DFT results

* calcite-type FeBO$_{3}$ [R$\bar{3}$c]: PBE lattice constant a 4.660 Å, lattice constant c 14.65 Å; vs measured: a = 4.626, c = 14.496 Å (calcite structure)
* Mg$_{5}$Zn$_{2}$O$_{7}$ [R$\bar{3}$m], Al dopant on a Mg site (site 3 of 3), 6.67% Al doping: PBEsol lattice constant a 3.005 Å, lattice constant c 51.41 Å, mean distance from the doped site to its 6 nearest neighbours 1.975 Å, change in volume per atom 1.237 %
* HfZrGe2O8 [I-4], Cl substituting for O (site 2 of 2), 1 in 16: PBEsol lattice constant a 4.980 Å, lattice constant c 10.63 Å, mean distance from the doped site to its nearest neighbour 2.343 Å, change in volume per atom 6.124 %
* ordered Sc$_{0.6}$Ga$_{0.4}$N [C2/m]: PBEsol lattice constant a 10.29 Å, lattice constant b 3.109 Å, lattice constant c 7.541 Å, density 5.422 g/cm³, mean distance to the nearest neighbour 2.151 Å, β of the conventional cell 119.1 °
* Cd$_{3}$Mg$_{3}$SSe$_{5}$ [P3m1], Cl dopant on a Se site (site 2 of 5), on 1 of 20 sublattice sites: PBE lattice constant a 4.300 Å, lattice constant c 20.94 Å, mean distance from the doped site to its 4 nearest neighbours 2.818 Å, change in volume per atom 0.888 %
* GeSb2Se4, Bi substituting for Sb (site 2 of 2) in a sheet, 1 in 8: rev-vdW-DF2 lattice constant a 3.999 Å, height between the outermost atoms 10.55 Å, mean distance from the doped site to its 6 nearest neighbours 2.950 Å, change in area per atom 0.547 %
* CrFeN$_{2}$ [P3m1], S dopant on a N site (next to 1 Cr and 3 Fe), 12.5% S doping: PBE lattice constant a 3.109 Å, lattice constant c 4.983 Å, mean distance from the doped site to its 4 nearest neighbours 2.282 Å, change in volume per atom 3.299 %
* Sc$_{2}$OSeTe [R3m]: PBEsol lattice constant a 3.642 Å, lattice constant c 24.75 Å, density 5.474 g/cm³, mean distance to the nearest neighbour 2.464 Å, shortest distance between two atoms 2.105 Å
* InGa$_{3}$Al$_{2}$N$_{6}$ [Cm]: r2SCAN lattice constant a 11.85 Å, lattice constant b 3.208 Å, lattice constant c 7.644 Å
* ordered Ga$_{0.2}$Al$_{0.8}$As [Imm2]: LDA lattice constant a 3.992 Å, lattice constant b 19.94 Å, lattice constant c 5.634 Å
* AgO [P42/mmc]: PBEsol lattice constant a 3.227 Å, lattice constant c 5.477 Å
* HfMoN$_{2}$ [P$\bar{6}$m2], C dopant on a N site, 25% C doping: PBE lattice constant a 3.013 Å, lattice constant c 5.570 Å, mean distance from the doped site to its 6 nearest neighbours 2.216 Å, change in volume per atom 0.744 %